DFT results

According to DFT-PBEsol, In2Ni3AgZr2 (space group P-4m2) has a lowest zone-center optical phonon frequency (negative if imaginary) of 50.68 cm-1.

According to DFT-r2SCAN, AuY4AsSe2 (space group P2/m) (+1.6% uniaxial strain along [010]) has a lattice parameter a of 7.100 Å, a lattice constant b of 4.121 Å, a c lattice constant of 7.200 Å, a density ρ of 6.552 g/cc, a mean nearest-neighbor separation of 2.899 Å and a shortest Au nearest-neighbour distance of 2.897 Å.

At the DFT-PBEsol level, K3TeO4F (space group P-43m) shows a me* of 0.79 m₀.

According to MS-B86bl, PbAl5Ni6 (space group Cmmm) has a density of electronic states g(E) within roughly 0.4 eV on either side of the Fermi level of 0.405 states/eV per atom.